{"compound": "barium rhodium antimonide (BaRh2Sb)", "space_group": "R-3m", "system": "substitutional silicon impurity at the antimony site, 1 in 8", "method": "DFT-PBEsol", "substitution energy [eV]": -0.06}
{"compound": "Ga3Al2B3P8", "space_group": "P222", "system": "substitutional silicon impurity at the gallium site (site 2 of 2), 1 in 6", "method": "DFT-PBEsol", "remark": "doubtful", "substitution energy [eV]": 0.88}